Calculated properties

r2SCAN+rVV10 gives Br9CeCs3Na2 (#164) a conduction-band density-of-states effective mass of 27 mₑ, an electron effective density of states (Nc) at 300 K of 3.5e+21 cm^-3, an energy of the next conduction band above the lowest one of 0.16 eV, an effective hole mass of 2.9 mₑ, a DOS effective mass m*_DOS (holes) of 8.6 mₑ and a N_v at 300 K of 6.3e+20 cm^-3.